Calculations on Pb2H3Br [P-3m1] with DFT (LDA) yield a DOS near EF (about ±0.2 eV) of 0.070 states/eV per atom.
With DFT (r2SCAN), we obtain for ZnRu2Ca2 [Immm] a DOS near EF (about ±0.2 eV) of 0.355 states/eV per atom.